Calculated properties

Within r2SCAN+rVV10 with HSE06 band edges, P-3m1 Cs2PtC2(10-10) on P42/mnm SnO2(100) is found to have a valence band discontinuity ΔE_v (positive if higher in Cs2PtC2) of 3.80 eV and a conduction band discontinuity ΔE_c (positive if higher in Cs2PtC2) of 2.46 eV.